Simulation summary

| formula | symmetry | method | remark | enthalpy of mixing ΔH_mix from the F-43m end members GaP and AlP [meV atom⁻¹] |
|---|---|---|---|---|
| AlGa3P4 | P-43m | LDA (VWN) | doubtful: it includes the strain energy of another functional's geometry | 3.301 |
| Al3GaP4 | P-43m | GFN1-xTB (tight binding) | - | -35.34 |